{"formula": "Be2 Bi3 Ge2 P1", "sg": "No. 5", "xc": "r2SCAN", "mean distance from Bi to its 4 nearest neighbours [Å]": 2.640}
{"formula": "Bi3 Ca2 Cd2 K4 Sb1", "sg": "No. 42", "xc": "HSE06", "mean distance from Bi to its 4 nearest neighbours [Å]": 3.132}
{"formula": "Bi1 Ir1 P1", "sg": "No. 14", "xc": "r2SCAN", "mean distance from Bi to its 4 nearest neighbours [Å]": 2.756}
{"formula": "As1 Bi3 Cd1 Ge2 Mg1", "sg": "No. 1", "xc": "PBEsol", "mean distance from Bi to its 4 nearest neighbours [Å]": 2.816}
{"formula": "Al5BiAs2Se3", "sg": "Pmm2", "xc": "HSE06", "mean distance from Bi to its 4 nearest neighbours [Å]": 2.673}
{"formula": "Zn2Sn2AsBi2Sb", "sg": "P1", "xc": "r2SCAN", "mean distance from Bi to its 4 nearest neighbours [Å]": 2.828}